YCoAl2, (001) film, about 14 Å thick, with Si for the outermost Al by BEEF-vdW → average DOS within approximately ±0.2 eV of the Fermi level 0.676 states/eV per atom
CsRb3Na2As2 (P3m1, #156) by DFT (PBEsol) → shear sound speed (polycrystalline) 1.565 km/s, Debye characteristic temperature from elastic data 156.6 K
GeO, Al_{Ge} defect in a sheet, 12.5% Al doping by DFT (PBEsol) → total spin moment per cell 1 μB, largest atomic spin magnetic moment 0.086 μB
Zr2Ag3 (P4/nmm, #129) by DFT (r2SCAN) → ΔE_f -0.08 eV per atom
La2RuPd (Fm-3m, #225), (110) surface, slab thickness = 5.0 Å by DFT (PBEsol) → surface energy σ 0.73 J/m²
Sc2CuSe (P21/m), N substituting for Se, 1 in 8 by DFT (r2SCAN) → average DOS within approximately ±0.4 eV of the Fermi level 0.634 states/eV per atom
Pd2Ni6N, (111) film, about 8 Å thick (on the ordered crystal's own axes), with Cu for the outermost Ni by DFT (LDA) → theoretical energy gap 0.00 eV
Mn4Fe4Co (I4/mmm) by PET-OMat-S (machine-learned potential) → K_0 171 GPa
ZrPdIn2 (P4/mmm, #123), (110) surface, slab thickness = 6.8 Å by hybrid DFT (HSE06) → electron work function 4.14 eV
PdAl (Pnma, #62) by DFT (PBEsol) → average DOS within approximately ±0.4 eV of the Fermi level 0.408 states/eV per atom
Ca2ScRh7P3 (I-4m2, #119) by DFT (r2SCAN) → average DOS within approximately ±0.4 eV of the Fermi level 0.565 states/eV per atom
InAlS2Se (Cmc21) by rev-vdW-DF2 → ΔE_f -0.85 eV per atom
La2Ni2Ga (Cmmm, #65), (100) surface, slab thickness = 5.9 Å by optB88-vdW (remark: doubtful: it includes the strain energy of another functional's geometry) → surface energy σ 1.43 J/m²
LuPd2Si (Pnma, #62), (100) surface, slab thickness = 3.6 Å by hybrid DFT (HSE06) → theoretical energy gap 0.00 eV
Ba2Ga3Al4Ge (P-4m2), neutral Ga interstitial, 40-atom cell, from the pure elements by r²SCAN+SOC (remark: doubtful: it includes the strain energy of another functional's geometry) → E_form 2.30 eV
Sc2PSe (R-3m, #166) by SevenNet-0 (machine-learned potential) → volume per atom 19.9 Å³/atom
beta-MoSi2 (P6222, #180), Fe_{Mo} defect, 1 of 9 replaced by LDA+U → total spin moment per cell 2.031 μB, largest atomic spin magnetic moment 2.405 μB
CsAgPbF6 (P312, #149) by hybrid DFT (HSE06) → ΔE_f -2.07 eV per atom
La5As4Bi (I4/mmm), (110) surface, 6.2 Å film by DFT (r2SCAN) → average nearest-neighbour interatomic distance 3.004 Å, distance between the top and bottom atomic planes of the slab 3.749 Å, minimum interatomic distance 2.948 Å
La2Pd6B (R-3m, #166), (0001) surface, slab thickness = 5.1 Å by HSEsol (remark: doubtful: it includes the strain energy of another functional's geometry) → surface energy σ 1.04 J/m²
DyAu2Al2 (P4/nmm, #129) by PET-OMat-S (machine-learned potential) → G_H 24.36 GPa, E_VRH 67.59 GPa, single-crystal elastic constant C11 128.3 GPa, single-crystal elastic constant C12 68.11 GPa, single-crystal elastic constant C13 99.31 GPa, single-crystal elastic constant C33 126.7 GPa
Al2BAs3 (Imm2), (010) surface, 11.4 Å film by DFT (LDA) → electron affinity 4.05 eV
CsBeF3 (P212121, #19), (100) surface, slab thickness = 4.8 Å by hybrid DFT (HSE06) → theoretical energy gap 8.29 eV
rock-salt CrN (Fm-3m) by DFT (r2SCAN) (remark: not the ground state) → lattice parameter a 4.191 Å, theoretical density 5.955 g/cm3, average nearest-neighbour interatomic distance 2.096 Å, minimum interatomic distance 2.096 Å; vs measured: a = 4.135 Å, density = 6.1 g/cm³ (NaCl type, X-ray density, X-ray powder diffraction)